DFT results

1. Si–Si bond rupture in aqueous medium with F⁻ as the etching species (silicon represented by the cluster SiH₂(SiH₃)–SiH₃), without additional explicit water molecules, etchant 1 mol L⁻¹, associative route: LC-ωPBE-D3(BJ)/SMD//B3LYP-D4 (remark: this method missed its lab check; rough, as its top isn't a saddle; with so few waters the barrier may be far off) activation free energy at 25 °C (largest rise from the reactants or any earlier minimum) 66.2 kJ/mol, log10(k_Eyring/s⁻¹) per bond at 25 °C with 1 mol/L etchant 1.2
2. amorphous ternary oxide containing indium and zinc in a mole ratio of 1 to 3, Zn atom (bonded to 4 O; 3.69 Å from the defect) at interstitial H (charge +1; as a hydroxyl; nearest metals Zn at 2.4 Å, Zn at 2.4 Å, Zn at 2.6 Å, In at 2.6 Å and In at 2.9 Å): r²SCAN (remark: such values missed their lab check; a learned potential made the glass) C_Q(⁶⁷Zn) 18.0 MHz, electric-field-gradient (EFG) asymmetry η 0.89